DFT results

Within PBE+D3, a thin film exposing the (001) face of silica (about 7 Å thick, with sulfur in place of the outermost oxygen) is found to have an electron affinity of 4.18 eV.

A 2D sheet of ordered InBr0.75Cl0.25 was studied in DFT (PBEsol), where its electron affinity equals 2.66 eV.

A 2D sheet of ordered GaSe0.5S0.5 [R3m] (number of layers: 3) was studied in optB88-vdW (remark: doubtful), where its electron affinity equals 4.69 eV.

A 2D sheet of hafnium disulfide [P63/mmc] (1-layer-thick film) was studied in DFT-LDA, where its electron affinity equals 6.12 eV.

Within HSE06@PBE, a thin film exposing the (0001) face of silicon nitride (about 7 Å thick, with phosphorus in place of the outermost nitrogen) is found to have an electron affinity of 3.91 eV.

Within DFT (PBE), the (11-20) surface of InAl3P4 [P3m1] (9.9 Å film) is found to have an electron affinity of 3.91 eV.

Within PBE+D3(BJ), a (010) slab of Ga2AlP3 (gallium aluminum phosphide) [Imm2] (thickness t = 5.8 Å) is found to have an electron affinity of 5.10 eV.

A 2D sheet of 2H-tungsten ditelluride [P63/mmc] (number of layers: 3) was studied in SCAN, where its electron affinity equals 3.71 eV.

A sheet of Pt2SSe3 [Pm] (1 layer) was studied in DFT-LDA (remark: doubtful), where its electron affinity equals 4.81 eV.

A 2D sheet of ordered InSe0.75S0.25 [Cm] (number of layers: 2) was studied in DFT-LDA (remark: doubtful), where its electron affinity equals 4.84 eV.

Within DFT (PBEsol), the GST (010) surface [Cm] (thickness t = 12.0 Å) is found to have an electron affinity of 4.19 eV.

the lutetium niobate (001) surface [P21] (thickness t = 10.7 Å) was studied in DFT (PBE), where its electron affinity equals 1.32 eV.

Within DFT-LDA, a 2D sheet of ordered PtSe0.25S1.25Te0.5 (remark: doubtful) is found to have an electron affinity of 5.19 eV.

the cadmium indium selenide (101) surface [I-42m] (thickness t = 15.5 Å) was studied in HSE06@PBE, where its electron affinity equals 4.65 eV.

When InSb (F-43m) is measured, the electron affinity is 4.59 eV (300 K). Within DFT-LDA, the wurtzite indium antimonide (11-20) surface (thickness t = 4.7 Å) is found to have an electron affinity of 3.83 eV.

In the lab, AlN (P63mc) shows an electron affinity of 1.9 eV. Within DFT (PBE), the (11-20) surface of wurtzite AlN [P63mc] (9.3 Å film) is found to have an electron affinity of 2.84 eV.

Within DFT (PBE), the (100) surface of InGaS2 [Pmn21] (9.4 Å film) is found to have an electron affinity of 4.40 eV.

A sheet of MnNiCl4 was studied in hybrid DFT (HSE06), where its electron affinity equals 3.99 eV.

the MoSi3C4 (11-20) surface [P3m1] (thickness t = 6.2 Å) was studied in DFT (PBE), where its electron affinity equals 4.79 eV.

A 2D sheet of Pb3SnI8 (lead tin iodide) [P2/m] (1-layer-thick film) was studied in DFT-LDA, where its electron affinity equals 4.14 eV.

In the lab, Sb2Se3 (Pnma) shows an electron affinity of 4.15 eV. A 2D sheet of antimony selenide [Pnma] (1-layer-thick film) was studied in HSE06@PBE, where its electron affinity equals 4.12 eV.

A neutral S vacancy (V_{S}) (site 2 of 4) in a sheet of W2MoS4Se2 (27-atom host supercell) was studied in DFT (PBE) (remark: doubtful), where its electron affinity equals 4.58 eV.

Within rSCAN, the (11-20) surface of Al2NP [R3m] (8.6 Å film) is found to have an electron affinity of 4.24 eV.

the ordered Ga0.8Al0.2As (010) surface [Cm] (thickness t = 6.1 Å) was studied in HSE06@PBE, where its electron affinity equals 4.52 eV.